First-principles data

| formula | space group | method | result |
|---|---|---|---|
| Y3Mg3PtCuAg | P-6 | DFT-r2SCAN | shortest Mg–Cu distance 2.70 angstrom; shortest Y–Pt distance 2.94 angstrom; shortest Mg–Ag distance 2.95 angstrom |
| Co3RhTe8 | C2/m, No. 12 | r²SCAN+rVV10 | shortest Co–Te distance 2.54 angstrom; shortest Rh–Te distance 2.62 angstrom |